r2SCAN meta-GGA predicts that orthorhombic silver copper sulfide (AgCuS) in #62 has a formation energy of -0.12 eV per atom.

r2SCAN+rVV10 predicts that 3R-AgRhO2 has a density of 8.00 g/cm³, an energy above competing phases of 10 meV/atom and a cohesive energy of 4.41 eV/atom.